Simulation summary

Cu3Nb (Pm-3m) was studied in PBEsol, where its bulk modulus B0 equals 166 GPa.